According to HSE06, Ag4SSe3Te4Y4 (space group Pm, monoclinic) (shear strain of +5.4% between the [001] and [010] directions) has an average nearest-neighbor distance of 2.815 angstrom, a distance from selenium to the closest atom in its first coordination shell of 2.762 angstrom and a largest Se–ligand distance in the first coordination shell of 3.421 angstrom. According to MACE-MPA-0 (machine-learned potential), CoGeF4 (space group C2/c) (at 3 GPa) has a volume of 13.3 Å^3/atom.